formula, space group, system, functional, "near-Fermi-level density of states (DOS, window half-width ≈ 0.4 eV) [states/eV per atom]"
Ta3Si5C8, Pm, "neutral Ta vacancy (site 2 of 3), 32-atom simulation cell", GGA-PBEsol, 0.218
C11b Cr2Al, I4/mmm, "Ta substituting for Cr, 1 in 18", SCAN+rVV10, 0.710